Relaxed structures from a DFT study of InMe3 adsorbed on bare monoclinic WO3(001)

They can include metastable forms and reference structures, such as a clean host or a free molecule. Learned potentials proposed many of the starting structures, and made any amorphous part.

A slab (C3H9InO96W32), relaxed in r2SCAN+rVV10 with the first 64 atoms held:
141
Lattice="10.4162 0 0 -0.0416 10.4161 0 0 0 37" pbc="T T F"
O 4.424 1.112 5
O 9.318 1.441 5.007
O 9.612 6.32 5
O 4.089 6.649 5.007
W 4.149 1.048 6.661
W 9.277 1.123 6.662
O 8.126 4.812 6.746
O 2.88 4.854 6.699
W 4.048 6.331 6.662
W 9.336 6.256 6.661
O 2.897 10.02 6.746
O 8.067 10.062 6.699
O 2.665 2.281 6.782
O 5.561 5.127 6.781
O 7.852 7.489 6.782
O 0.332 10.335 6.781
O 7.856 2.3 7.171
O 0.109 2.528 7.24
O 5.28 2.561 7.194
O 0.368 5.108 7.168
O 2.628 7.508 7.171
O 5.297 7.737 7.24
O 0.051 7.769 7.194
O 5.555 10.316 7.168
W 1.564 3.659 7.407
W 6.673 3.763 7.408
W 6.751 8.867 7.407
W 1.444 8.971 7.408
O 9.296 0.739 8.964
O 3.805 1.02 8.976
O 4.067 5.947 8.964
O 8.992 6.228 8.976
O 1.916 3.687 9.095
O 6.723 4.072 9.104
O 7.103 8.895 9.095
O 1.494 9.28 9.104
W 4.215 0.994 10.665
W 9.344 1.102 10.664
O 0.459 2.131 10.727
O 5.624 2.179 10.667
O 8.207 2.538 10.728
O 0.05 4.708 10.725
W 9.402 6.202 10.665
W 4.115 6.31 10.664
O 5.646 7.339 10.727
O 0.395 7.387 10.667
O 2.978 7.746 10.728
O 5.237 9.916 10.725
O 3.039 2.491 11.233
O 5.211 4.751 11.222
O 2.626 5.152 11.223
O 8.226 7.699 11.233
O -0.018 9.959 11.222
O 7.813 10.36 11.223
W 1.601 3.622 11.293
W 6.707 3.693 11.293
O 7.883 5.107 11.284
W 6.788 8.83 11.293
W 1.478 8.902 11.293
O 2.654 10.315 11.284
O 4.554 1.029 12.857
O 9.432 1.367 12.868
O 9.741 6.237 12.857
O 4.203 6.575 12.868
O 6.743 3.246 12.974
O 1.202 3.584 12.99
O 1.52 8.463 12.977
O 6.387 8.793 12.987
W 9.466 0.905 14.544
W 4.154 0.997 14.546
O 3.082 4.705 14.548
W 4.242 6.12 14.546
O 8.252 9.916 14.537
O 2.709 2.12 14.581
O 8.328 4.664 14.612
O 5.755 5.091 14.611
W 9.34 6.199 14.577
O 7.912 7.339 14.635
O 3.108 9.876 14.606
O 0.521 10.294 14.61
O 7.968 2.074 15.112
O 5.29 2.503 15.09
O 0.517 5.116 15.093
O 2.747 7.285 15.123
O 0.087 7.711 15.116
O 5.677 10.344 15.102
O 0.13 2.439 15.188
W 6.832 3.508 15.16
W 1.538 3.61 15.151
O 5.317 7.654 15.176
W 1.613 8.721 15.173
W 6.716 8.834 15.174
O 9.432 0.493 16.709
O 3.845 0.976 16.724
O 4.248 5.751 16.733
O 9.13 6.128 16.736
O 1.994 3.571 16.848
O 6.85 3.856 16.864
O 7.096 8.844 16.871
O 1.692 9.135 16.867
W 9.494 0.823 18.399
W 4.19 1.046 18.414
W 4.283 6.037 18.432
O 0.173 4.662 18.486
W 9.404 6.322 18.497
O 0.503 7.359 18.46
O 0.534 2.004 18.554
O 5.707 2.062 18.593
O 8.393 2.357 18.639
O 5.686 7.248 18.68
O 3.147 7.568 18.684
O 5.29 9.931 18.71
O 3.14 2.408 19.021
W 1.528 3.594 18.995
O 2.773 5.047 19.034
O 7.999 5.026 18.984
O 8.288 7.675 18.953
O 0.138 9.898 19.046
W 6.961 3.529 19.118
O 5.351 4.666 19.059
W 1.727 8.741 19.125
O 2.826 10.252 19.146
O 7.961 10.279 19.071
W 6.723 8.828 19.159
O 1.259 3.507 20.72
C 9.896 6.026 20.727
H 0.561 6.184 20.702
O 6.972 3.25 20.793
O 1.625 8.394 20.783
O 6.545 8.729 20.839
H 9.546 5.013 20.922
H 9.399 6.761 21.361
H 3.526 5.032 21.99
H 2.791 6.662 21.993
In 0.921 4.79 22.519
C 2.849 5.708 22.515
H 9.113 3.323 22.824
H 3.217 5.872 23.527
C 9.772 3.784 23.559
H 9.199 4.498 24.149
H 10.178 3.019 24.22

A slab (C3H9InO96W32), relaxed in r2SCAN+rVV10 with the first 64 atoms held:
141
Lattice="10.4162 0 0 -0.0416 10.4161 0 0 0 37" pbc="T T F"
O 4.424 1.112 5
O 9.318 1.441 5.007
O 9.612 6.32 5
O 4.089 6.649 5.007
W 4.149 1.048 6.661
W 9.277 1.123 6.662
O 8.126 4.812 6.746
O 2.88 4.854 6.699
W 4.048 6.331 6.662
W 9.336 6.256 6.661
O 2.897 10.02 6.746
O 8.067 10.062 6.699
O 2.665 2.281 6.782
O 5.561 5.127 6.781
O 7.852 7.489 6.782
O 0.332 10.335 6.781
O 7.856 2.3 7.171
O 0.109 2.528 7.24
O 5.28 2.561 7.194
O 0.368 5.108 7.168
O 2.628 7.508 7.171
O 5.297 7.737 7.24
O 0.051 7.769 7.194
O 5.555 10.316 7.168
W 1.564 3.659 7.407
W 6.673 3.763 7.408
W 6.751 8.867 7.407
W 1.444 8.971 7.408
O 9.296 0.739 8.964
O 3.805 1.02 8.976
O 4.067 5.947 8.964
O 8.992 6.228 8.976
O 1.916 3.687 9.095
O 6.723 4.072 9.104
O 7.103 8.895 9.095
O 1.494 9.28 9.104
W 4.215 0.994 10.665
W 9.344 1.102 10.664
O 0.459 2.131 10.727
O 5.624 2.179 10.667
O 8.207 2.538 10.728
O 0.05 4.708 10.725
W 9.402 6.202 10.665
W 4.115 6.31 10.664
O 5.646 7.339 10.727
O 0.395 7.387 10.667
O 2.978 7.746 10.728
O 5.237 9.916 10.725
O 3.039 2.491 11.233
O 5.211 4.751 11.222
O 2.626 5.152 11.223
O 8.226 7.699 11.233
O -0.018 9.959 11.222
O 7.813 10.36 11.223
W 1.601 3.622 11.293
W 6.707 3.693 11.293
O 7.883 5.107 11.284
W 6.788 8.83 11.293
W 1.478 8.902 11.293
O 2.654 10.315 11.284
O 4.554 1.029 12.857
O 9.432 1.367 12.868
O 9.741 6.237 12.857
O 4.203 6.575 12.868
O 6.739 3.259 12.978
O 1.203 3.592 12.989
O 1.51 8.468 12.979
O 6.393 8.792 12.987
W 9.455 0.92 14.55
O 8.254 9.919 14.547
W 4.16 0.991 14.551
O 2.721 2.127 14.6
O 3.07 4.721 14.566
O 8.329 4.675 14.625
O 5.745 5.095 14.628
W 4.235 6.134 14.553
W 9.35 6.197 14.558
O 7.916 7.336 14.635
O 3.096 9.883 14.617
O 0.512 10.3 14.632
O 7.96 2.085 15.103
O 5.292 2.504 15.117
O 0.496 5.127 15.12
O 2.737 7.3 15.114
O 0.072 7.707 15.119
O 5.686 10.342 15.099
O 0.123 2.446 15.174
W 6.822 3.521 15.179
W 1.538 3.611 15.167
O 5.315 7.661 15.173
W 1.595 8.73 15.177
W 6.727 8.829 15.182
O 9.408 0.549 16.723
O 3.881 0.925 16.73
O 4.238 5.797 16.753
O 9.069 6.148 16.78
O 1.965 3.552 16.851
O 6.885 3.888 16.877
O 7.115 8.819 16.875
O 1.648 9.097 16.884
W 9.451 0.851 18.422
W 4.246 0.97 18.417
W 4.236 6.062 18.46
W 9.434 6.163 18.472
O 0.498 2.003 18.647
O 5.693 2.089 18.563
O 0.156 4.658 18.589
O 0.462 7.294 18.599
O 8.346 2.352 18.667
O 5.656 7.264 18.706
O 3.088 7.575 18.652
O 5.332 9.922 18.724
O 5.363 4.686 19.045
O 2.763 5.019 18.99
O 8.295 7.573 19.036
O 0.123 9.887 19.029
O 3.145 2.356 19.058
W 1.606 3.51 19.121
O 8.051 4.997 19.146
W 1.677 8.763 19.125
O 2.811 10.235 19.102
O 7.978 10.243 19.09
W 6.902 3.536 19.172
W 6.8 8.734 19.2
H 10.368 5.524 20.665
O 6.847 3.191 20.824
O 1.346 3.51 20.793
O 1.658 8.479 20.814
O 6.57 8.692 20.871
H 3.897 6.816 20.962
H 9.676 7.135 21.172
H 3.613 5.082 21.372
C 10.13 6.195 21.493
C 3.605 6.103 21.748
H 9.431 5.673 22.146
In 1.624 6.743 22.444
H 4.349 6.197 22.539
C 1.487 7.794 24.333
H 0.586 8.405 24.364
H 2.36 8.432 24.472
H 1.449 7.079 25.156

A slab (C3H9InO96W32), relaxed in r2SCAN+rVV10 with the first 64 atoms held:
141
Lattice="10.4162 0 0 -0.0416 10.4161 0 0 0 37" pbc="T T F"
O 4.424 1.112 5
O 9.318 1.441 5.007
O 9.612 6.32 5
O 4.089 6.649 5.007
W 4.149 1.048 6.661
W 9.277 1.123 6.662
O 8.126 4.812 6.746
O 2.88 4.854 6.699
W 4.048 6.331 6.662
W 9.336 6.256 6.661
O 2.897 10.02 6.746
O 8.067 10.062 6.699
O 2.665 2.281 6.782
O 5.561 5.127 6.781
O 7.852 7.489 6.782
O 0.332 10.335 6.781
O 7.856 2.3 7.171
O 0.109 2.528 7.24
O 5.28 2.561 7.194
O 0.368 5.108 7.168
O 2.628 7.508 7.171
O 5.297 7.737 7.24
O 0.051 7.769 7.194
O 5.555 10.316 7.168
W 1.564 3.659 7.407
W 6.673 3.763 7.408
W 6.751 8.867 7.407
W 1.444 8.971 7.408
O 9.296 0.739 8.964
O 3.805 1.02 8.976
O 4.067 5.947 8.964
O 8.992 6.228 8.976
O 1.916 3.687 9.095
O 6.723 4.072 9.104
O 7.103 8.895 9.095
O 1.494 9.28 9.104
W 4.215 0.994 10.665
W 9.344 1.102 10.664
O 0.459 2.131 10.727
O 5.624 2.179 10.667
O 8.207 2.538 10.728
O 0.05 4.708 10.725
W 9.402 6.202 10.665
W 4.115 6.31 10.664
O 5.646 7.339 10.727
O 0.395 7.387 10.667
O 2.978 7.746 10.728
O 5.237 9.916 10.725
O 3.039 2.491 11.233
O 5.211 4.751 11.222
O 2.626 5.152 11.223
O 8.226 7.699 11.233
O -0.018 9.959 11.222
O 7.813 10.36 11.223
W 1.601 3.622 11.293
W 6.707 3.693 11.293
O 7.883 5.107 11.284
W 6.788 8.83 11.293
W 1.478 8.902 11.293
O 2.654 10.315 11.284
O 4.554 1.029 12.857
O 9.432 1.367 12.868
O 9.741 6.237 12.857
O 4.203 6.575 12.868
O 6.741 3.252 12.977
O 1.21 3.589 12.99
O 1.502 8.465 12.976
O 6.396 8.798 12.989
W 4.151 0.977 14.549
W 9.462 0.931 14.558
O 2.721 2.126 14.622
O 3.075 4.714 14.558
O 8.326 4.676 14.628
O 5.744 5.09 14.608
W 4.235 6.136 14.55
W 9.346 6.195 14.554
O 7.915 7.338 14.622
O 3.09 9.872 14.597
O 8.257 9.934 14.564
O 0.512 10.303 14.643
O 7.968 2.095 15.121
O 5.29 2.488 15.114
O 0.502 5.132 15.104
O 2.734 7.292 15.1
O 0.065 7.706 15.12
O 5.678 10.334 15.11
O 0.134 2.457 15.18
W 6.807 3.516 15.168
W 1.547 3.623 15.175
O 5.322 7.657 15.176
W 1.589 8.723 15.183
W 6.734 8.829 15.179
O 3.838 0.878 16.727
O 4.224 5.792 16.724
O 9.453 0.58 16.769
O 9.084 6.143 16.764
O 1.957 3.611 16.872
O 6.822 3.9 16.864
O 7.15 8.809 16.866
O 1.663 9.072 16.885
W 4.2 0.887 18.414
W 4.288 6.113 18.419
W 9.507 0.905 18.469
W 9.397 6.119 18.462
O 0.504 2.076 18.623
O 5.626 2.073 18.596
O 8.288 2.367 18.567
O 5.705 7.262 18.62
O 5.346 9.896 18.643
O 0.157 4.678 18.67
O 0.449 7.269 18.654
O 3.118 7.562 18.715
O 3.119 2.35 19.021
O 0.147 9.898 19.037
W 6.848 3.491 19.12
W 1.688 3.567 19.127
O 5.336 4.708 19.071
O 8.004 4.991 19.056
O 2.799 5.056 19.051
O 8.32 7.562 19.073
O 7.983 10.253 19.085
W 1.631 8.7 19.197
W 6.863 8.769 19.175
O 2.813 10.206 19.151
H 8.976 1.895 20.611
O 6.878 3.181 20.783
O 1.438 3.512 20.821
O 6.539 8.711 20.831
O 1.6 8.427 20.861
H 10.184 5.738 21.053
H 0.099 1.078 21.167
C 9.58 1.56 21.456
H 8.461 5.403 21.452
C 9.481 5.408 21.832
H 8.981 0.868 22.046
In 10.156 3.428 22.486
H 9.553 6.133 22.642
H 1.426 2.297 24.328
C 0.825 3.206 24.345
H 1.477 4.064 24.505
H 0.128 3.143 25.181

A slab (C3H9InO96W32), relaxed in r2SCAN+rVV10 with the first 64 atoms held:
141
Lattice="10.4162 0 0 -0.0416 10.4161 0 0 0 37" pbc="T T F"
O 4.424 1.112 5
O 9.318 1.441 5.007
O 9.612 6.32 5
O 4.089 6.649 5.007
W 4.149 1.048 6.661
W 9.277 1.123 6.662
O 8.126 4.812 6.746
O 2.88 4.854 6.699
W 4.048 6.331 6.662
W 9.336 6.256 6.661
O 2.897 10.02 6.746
O 8.067 10.062 6.699
O 2.665 2.281 6.782
O 5.561 5.127 6.781
O 7.852 7.489 6.782
O 0.332 10.335 6.781
O 7.856 2.3 7.171
O 0.109 2.528 7.24
O 5.28 2.561 7.194
O 0.368 5.108 7.168
O 2.628 7.508 7.171
O 5.297 7.737 7.24
O 0.051 7.769 7.194
O 5.555 10.316 7.168
W 1.564 3.659 7.407
W 6.673 3.763 7.408
W 6.751 8.867 7.407
W 1.444 8.971 7.408
O 9.296 0.739 8.964
O 3.805 1.02 8.976
O 4.067 5.947 8.964
O 8.992 6.228 8.976
O 1.916 3.687 9.095
O 6.723 4.072 9.104
O 7.103 8.895 9.095
O 1.494 9.28 9.104
W 4.215 0.994 10.665
W 9.344 1.102 10.664
O 0.459 2.131 10.727
O 5.624 2.179 10.667
O 8.207 2.538 10.728
O 0.05 4.708 10.725
W 9.402 6.202 10.665
W 4.115 6.31 10.664
O 5.646 7.339 10.727
O 0.395 7.387 10.667
O 2.978 7.746 10.728
O 5.237 9.916 10.725
O 3.039 2.491 11.233
O 5.211 4.751 11.222
O 2.626 5.152 11.223
O 8.226 7.699 11.233
O -0.018 9.959 11.222
O 7.813 10.36 11.223
W 1.601 3.622 11.293
W 6.707 3.693 11.293
O 7.883 5.107 11.284
W 6.788 8.83 11.293
W 1.478 8.902 11.293
O 2.654 10.315 11.284
O 4.554 1.029 12.857
O 9.432 1.367 12.868
O 9.741 6.237 12.857
O 4.203 6.575 12.868
O 6.739 3.259 12.978
O 1.204 3.591 12.989
O 1.51 8.468 12.98
O 6.393 8.791 12.987
W 9.454 0.921 14.55
O 8.255 9.919 14.547
W 4.161 0.99 14.551
O 2.722 2.127 14.601
O 3.071 4.721 14.566
O 8.329 4.675 14.624
O 5.745 5.095 14.628
W 4.234 6.134 14.553
W 9.351 6.196 14.558
O 7.916 7.335 14.635
O 3.096 9.882 14.617
O 0.512 10.3 14.633
O 7.96 2.086 15.103
O 5.292 2.503 15.118
O 0.497 5.126 15.12
O 2.737 7.3 15.114
O 0.072 7.707 15.12
O 5.687 10.341 15.098
O 0.123 2.446 15.174
W 6.821 3.522 15.179
W 1.539 3.61 15.167
O 5.315 7.661 15.173
W 1.594 8.73 15.177
W 6.728 8.828 15.182
O 9.406 0.552 16.723
O 3.884 0.922 16.73
O 4.236 5.798 16.753
O 9.071 6.145 16.779
O 1.967 3.551 16.852
O 6.884 3.889 16.877
O 7.117 8.819 16.875
O 1.648 9.098 16.884
W 9.448 0.856 18.421
W 4.25 0.965 18.417
W 4.232 6.068 18.459
W 9.439 6.157 18.471
O 0.498 2.003 18.648
O 5.692 2.089 18.563
O 0.159 4.656 18.587
O 0.464 7.295 18.597
O 8.344 2.353 18.664
O 5.657 7.264 18.704
O 3.087 7.576 18.65
O 5.335 9.92 18.723
O 5.362 4.689 19.047
O 2.765 5.018 18.992
O 8.298 7.57 19.037
O 0.123 9.889 19.03
O 3.147 2.353 19.06
W 1.612 3.506 19.122
O 8.052 4.996 19.145
W 1.672 8.767 19.125
O 2.812 10.234 19.102
O 7.98 10.242 19.091
W 6.897 3.541 19.172
W 6.807 8.73 19.2
H 10.375 5.527 20.658
O 6.846 3.192 20.823
O 1.349 3.508 20.793
O 1.656 8.478 20.813
O 6.574 8.688 20.871
H 3.894 6.818 20.964
H 9.672 7.132 21.17
H 3.612 5.085 21.377
C 10.13 6.193 21.488
C 3.602 6.106 21.752
H 9.432 5.664 22.137
In 1.62 6.746 22.444
H 4.346 6.203 22.542
C 1.473 7.798 24.333
H 0.585 8.429 24.345
H 2.356 8.415 24.493
H 1.398 7.083 25.153

A slab (C3H9InO96W32), relaxed in r2SCAN+rVV10 with the first 64 atoms held:
141
Lattice="10.4162 0 0 -0.0416 10.4161 0 0 0 37" pbc="T T F"
O 4.424 1.112 5
O 9.318 1.441 5.007
O 9.612 6.32 5
O 4.089 6.649 5.007
W 4.149 1.048 6.661
W 9.277 1.123 6.662
O 8.126 4.812 6.746
O 2.88 4.854 6.699
W 4.048 6.331 6.662
W 9.336 6.256 6.661
O 2.897 10.02 6.746
O 8.067 10.062 6.699
O 2.665 2.281 6.782
O 5.561 5.127 6.781
O 7.852 7.489 6.782
O 0.332 10.335 6.781
O 7.856 2.3 7.171
O 0.109 2.528 7.24
O 5.28 2.561 7.194
O 0.368 5.108 7.168
O 2.628 7.508 7.171
O 5.297 7.737 7.24
O 0.051 7.769 7.194
O 5.555 10.316 7.168
W 1.564 3.659 7.407
W 6.673 3.763 7.408
W 6.751 8.867 7.407
W 1.444 8.971 7.408
O 9.296 0.739 8.964
O 3.805 1.02 8.976
O 4.067 5.947 8.964
O 8.992 6.228 8.976
O 1.916 3.687 9.095
O 6.723 4.072 9.104
O 7.103 8.895 9.095
O 1.494 9.28 9.104
W 4.215 0.994 10.665
W 9.344 1.102 10.664
O 0.459 2.131 10.727
O 5.624 2.179 10.667
O 8.207 2.538 10.728
O 0.05 4.708 10.725
W 9.402 6.202 10.665
W 4.115 6.31 10.664
O 5.646 7.339 10.727
O 0.395 7.387 10.667
O 2.978 7.746 10.728
O 5.237 9.916 10.725
O 3.039 2.491 11.233
O 5.211 4.751 11.222
O 2.626 5.152 11.223
O 8.226 7.699 11.233
O -0.018 9.959 11.222
O 7.813 10.36 11.223
W 1.601 3.622 11.293
W 6.707 3.693 11.293
O 7.883 5.107 11.284
W 6.788 8.83 11.293
W 1.478 8.902 11.293
O 2.654 10.315 11.284
O 4.554 1.029 12.857
O 9.432 1.367 12.868
O 9.741 6.237 12.857
O 4.203 6.575 12.868
O 6.748 3.245 12.976
O 1.214 3.592 12.993
O 1.52 8.473 12.993
O 6.397 8.793 12.99
W 4.261 6.124 14.549
W 9.461 0.93 14.553
W 4.169 1.002 14.554
O 2.724 2.133 14.629
O 3.07 4.72 14.566
O 8.339 4.665 14.621
O 5.761 5.084 14.582
W 9.346 6.192 14.552
O 7.912 7.33 14.629
O 3.093 9.88 14.623
O 8.263 9.921 14.564
O 0.522 10.306 14.629
O 7.967 2.079 15.116
O 5.297 2.499 15.108
O 0.502 5.135 15.11
O 2.732 7.302 15.118
O 0.079 7.721 15.087
W 1.603 8.725 15.121
O 5.681 10.334 15.096
O 0.137 2.458 15.171
W 6.832 3.517 15.171
W 1.55 3.627 15.183
O 5.317 7.65 15.172
W 6.735 8.829 15.182
O 9.453 0.576 16.729
O 3.882 0.912 16.716
O 4.264 5.717 16.694
O 9.098 6.178 16.745
O 1.94 3.608 16.894
O 6.869 3.9 16.863
O 7.119 8.815 16.876
O 1.615 9.087 16.892
W 9.424 0.869 18.43
W 4.229 0.955 18.407
W 4.262 6.069 18.387
W 9.364 6.14 18.449
O 3.1 7.583 18.456
O 5.665 2.102 18.605
O 8.307 2.347 18.639
O 0.174 4.704 18.664
O 5.647 7.268 18.716
O 5.358 9.942 18.719
O 0.462 2.049 18.796
O 0.474 7.274 18.779
W 1.651 8.751 18.872
O 3.115 2.367 19.025
O 5.361 4.703 19.042
O 0.176 9.901 19.012
W 1.6 3.51 19.12
O 8.058 4.99 19.109
O 2.773 5.135 19.149
O 8.291 7.559 19.053
O 2.822 10.205 19.092
O 8.016 10.226 19.118
W 6.859 3.505 19.182
W 6.791 8.745 19.218
O 1.872 8.4 20.743
O 1.461 3.638 20.844
O 6.86 3.222 20.851
O 6.54 8.713 20.893
H 9.645 5.305 21.233
In 1.864 5.941 21.304
H 4.469 6.725 21.349
H 9.813 7.1 21.297
H 3.675 9.132 21.459
H 4.344 4.988 21.72
C 10.187 6.146 21.668
C 2.609 9.161 21.699
H 2.258 10.194 21.689
C 3.91 5.969 21.909
H 10.021 6.112 22.746
H 2.445 8.727 22.687
H 4.003 6.211 22.968

A slab (C3H9InO96W32), relaxed in r2SCAN+rVV10 with the first 64 atoms held:
141
Lattice="10.4162 0 0 -0.0416 10.4161 0 0 0 37" pbc="T T F"
O 4.424 1.112 5
O 9.318 1.441 5.007
O 9.612 6.32 5
O 4.089 6.649 5.007
W 4.149 1.048 6.661
W 9.277 1.123 6.662
O 8.126 4.812 6.746
O 2.88 4.854 6.699
W 4.048 6.331 6.662
W 9.336 6.256 6.661
O 2.897 10.02 6.746
O 8.067 10.062 6.699
O 2.665 2.281 6.782
O 5.561 5.127 6.781
O 7.852 7.489 6.782
O 0.332 10.335 6.781
O 7.856 2.3 7.171
O 0.109 2.528 7.24
O 5.28 2.561 7.194
O 0.368 5.108 7.168
O 2.628 7.508 7.171
O 5.297 7.737 7.24
O 0.051 7.769 7.194
O 5.555 10.316 7.168
W 1.564 3.659 7.407
W 6.673 3.763 7.408
W 6.751 8.867 7.407
W 1.444 8.971 7.408
O 9.296 0.739 8.964
O 3.805 1.02 8.976
O 4.067 5.947 8.964
O 8.992 6.228 8.976
O 1.916 3.687 9.095
O 6.723 4.072 9.104
O 7.103 8.895 9.095
O 1.494 9.28 9.104
W 4.215 0.994 10.665
W 9.344 1.102 10.664
O 0.459 2.131 10.727
O 5.624 2.179 10.667
O 8.207 2.538 10.728
O 0.05 4.708 10.725
W 9.402 6.202 10.665
W 4.115 6.31 10.664
O 5.646 7.339 10.727
O 0.395 7.387 10.667
O 2.978 7.746 10.728
O 5.237 9.916 10.725
O 3.039 2.491 11.233
O 5.211 4.751 11.222
O 2.626 5.152 11.223
O 8.226 7.699 11.233
O -0.018 9.959 11.222
O 7.813 10.36 11.223
W 1.601 3.622 11.293
W 6.707 3.693 11.293
O 7.883 5.107 11.284
W 6.788 8.83 11.293
W 1.478 8.902 11.293
O 2.654 10.315 11.284
O 4.554 1.029 12.857
O 9.432 1.367 12.868
O 9.741 6.237 12.857
O 4.203 6.575 12.868
O 6.739 3.261 12.994
O 1.212 3.591 12.994
O 1.507 8.451 12.976
O 6.393 8.806 12.988
W 9.486 0.915 14.548
W 4.15 0.968 14.55
O 2.731 2.127 14.622
O 3.07 4.715 14.562
O 8.322 4.665 14.614
O 5.751 5.089 14.627
W 4.238 6.14 14.552
W 9.341 6.205 14.552
O 7.905 7.338 14.604
O 3.098 9.866 14.598
O 8.26 9.93 14.569
O 0.525 10.288 14.591
O 7.961 2.092 15.103
O 5.307 2.506 15.123
W 6.825 3.509 15.124
O 0.488 5.12 15.119
O 2.731 7.286 15.111
O 0.057 7.697 15.125
O 5.68 10.347 15.113
O 0.14 2.444 15.168
W 1.551 3.626 15.175
O 5.312 7.665 15.153
W 1.59 8.714 15.17
W 6.731 8.834 15.177
O 9.485 0.563 16.713
O 3.848 0.917 16.731
O 4.234 5.798 16.704
O 8.994 6.119 16.727
O 1.96 3.592 16.878
O 6.898 3.879 16.896
O 7.113 8.791 16.869
O 1.633 9.11 16.859
W 4.138 0.923 18.432
W 9.475 0.874 18.412
W 4.2 6.147 18.395
W 9.353 6.188 18.417
O 8.029 2.117 18.648
O 0.206 2.363 18.634
O 0.436 5.035 18.59
O 2.767 7.32 18.591
O 0.107 7.597 18.638
O 5.376 2.398 18.657
O 5.344 7.58 18.715
O 5.578 10.235 18.727
W 6.815 3.55 18.878
O 5.678 5.035 18.962
O 2.834 2.134 19.101
W 1.609 3.598 19.101
O 3.092 4.807 19.131
O 7.973 7.277 19.062
O 3.045 9.958 19.088
O 8.239 9.993 19.07
O 0.387 10.217 19.081
O 8.407 4.666 19.208
W 1.585 8.723 19.181
W 6.771 8.788 19.216
O 6.724 3.366 20.759
O 1.193 3.678 20.789
O 1.581 8.416 20.846
O 6.562 8.804 20.895
H 8.367 1.321 21.194
H 4.807 2.781 21.239
H 10.168 1.289 21.256
In 9.36 3.865 21.3
H 10.149 6.442 21.344
C 9.26 1.76 21.636
C 5.585 3.465 21.593
H 5.194 4.486 21.557
H 8.4 6.372 21.698
C 9.367 5.911 21.895
H 5.871 3.207 22.613
H 9.227 1.581 22.712
H 9.606 5.999 22.955

A slab (C3H9InO96W32), relaxed in r2SCAN+rVV10 with the first 64 atoms held:
141
Lattice="10.4162 0 0 -0.0416 10.4161 0 0 0 37" pbc="T T F"
O 4.424 1.112 5
O 9.318 1.441 5.007
O 9.612 6.32 5
O 4.089 6.649 5.007
W 4.149 1.048 6.661
W 9.277 1.123 6.662
O 8.126 4.812 6.746
O 2.88 4.854 6.699
W 4.048 6.331 6.662
W 9.336 6.256 6.661
O 2.897 10.02 6.746
O 8.067 10.062 6.699
O 2.665 2.281 6.782
O 5.561 5.127 6.781
O 7.852 7.489 6.782
O 0.332 10.335 6.781
O 7.856 2.3 7.171
O 0.109 2.528 7.24
O 5.28 2.561 7.194
O 0.368 5.108 7.168
O 2.628 7.508 7.171
O 5.297 7.737 7.24
O 0.051 7.769 7.194
O 5.555 10.316 7.168
W 1.564 3.659 7.407
W 6.673 3.763 7.408
W 6.751 8.867 7.407
W 1.444 8.971 7.408
O 9.296 0.739 8.964
O 3.805 1.02 8.976
O 4.067 5.947 8.964
O 8.992 6.228 8.976
O 1.916 3.687 9.095
O 6.723 4.072 9.104
O 7.103 8.895 9.095
O 1.494 9.28 9.104
W 4.215 0.994 10.665
W 9.344 1.102 10.664
O 0.459 2.131 10.727
O 5.624 2.179 10.667
O 8.207 2.538 10.728
O 0.05 4.708 10.725
W 9.402 6.202 10.665
W 4.115 6.31 10.664
O 5.646 7.339 10.727
O 0.395 7.387 10.667
O 2.978 7.746 10.728
O 5.237 9.916 10.725
O 3.039 2.491 11.233
O 5.211 4.751 11.222
O 2.626 5.152 11.223
O 8.226 7.699 11.233
O -0.018 9.959 11.222
O 7.813 10.36 11.223
W 1.601 3.622 11.293
W 6.707 3.693 11.293
O 7.883 5.107 11.284
W 6.788 8.83 11.293
W 1.478 8.902 11.293
O 2.654 10.315 11.284
O 4.554 1.029 12.857
O 9.432 1.367 12.868
O 9.741 6.237 12.857
O 4.203 6.575 12.868
O 6.73 3.244 12.977
O 1.209 3.591 12.989
O 1.505 8.474 12.991
O 6.406 8.795 12.994
W 4.25 6.122 14.547
W 9.334 6.169 14.548
W 9.468 0.927 14.552
W 4.156 0.987 14.552
O 2.725 2.13 14.622
O 8.325 4.648 14.563
O 3.073 4.717 14.56
O 5.756 5.087 14.611
O 7.916 7.332 14.644
O 3.096 9.879 14.622
O 8.268 9.918 14.574
O 0.525 10.297 14.637
O 7.962 2.075 15.107
O 5.294 2.499 15.134
O 0.497 5.135 15.105
O 2.728 7.3 15.088
O 0.068 7.705 15.132
W 1.585 8.71 15.149
O 5.688 10.34 15.091
O 0.127 2.455 15.159
W 6.823 3.506 15.172
W 1.546 3.621 15.181
O 5.319 7.662 15.165
W 6.731 8.832 15.18
O 9.473 0.598 16.722
O 3.88 0.914 16.74
O 4.22 5.792 16.696
O 9.011 6.032 16.704
O 1.933 3.585 16.875
O 6.916 3.905 16.866
O 7.091 8.835 16.893
O 1.667 9.054 16.9
W 9.467 0.896 18.422
W 4.183 0.963 18.439
W 4.249 6.063 18.401
W 9.389 6.127 18.385
O 0.418 7.295 18.483
O 5.663 2.106 18.597
O 8.327 2.382 18.639
O 0.152 4.716 18.705
O 5.658 7.297 18.688
O 3.074 7.541 18.668
O 0.471 2.062 18.772
O 5.357 9.967 18.846
W 1.618 8.733 18.947
O 5.404 4.715 19.003
O 8.307 7.564 18.983
O 0.149 9.901 19.018
O 3.11 2.335 19.111
O 2.837 5.016 19.061
W 6.803 8.779 19.145
O 2.803 10.177 19.067
O 8.012 10.256 19.092
W 1.612 3.548 19.227
W 6.856 3.473 19.151
O 8.031 5.071 19.281
O 1.593 8.361 20.74
O 6.845 3.227 20.837
O 1.39 3.604 20.906
O 6.721 8.54 20.862
H 4.754 6.584 21.192
In 7.384 6.233 21.261
H 10.027 5.642 21.45
H 2.413 6.588 21.37
H 9.784 7.42 21.426
H 5.054 4.875 21.648
C 2.269 7.613 21.724
C 5.353 5.908 21.799
C 9.426 6.472 21.827
H 3.234 8.083 21.925
H 1.667 7.605 22.632
H 5.224 6.192 22.844
H 9.509 6.489 22.914

The free adsorbate (C3H9In), relaxed in r2SCAN+rVV10:
13
C3H9In
In 0.01 -0.006 0.001
C 2.104 0.453 0.33
H 2.365 0.381 1.385
H 2.355 1.449 -0.035
H 2.717 -0.268 -0.216
C -1.032 -1.39 1.307
H -0.347 -1.911 1.975
H -1.586 -2.124 0.721
H -1.756 -0.842 1.914
C -1.062 0.931 -1.636
H -1.504 1.867 -1.286
H -0.394 1.167 -2.463
H -1.87 0.295 -1.998
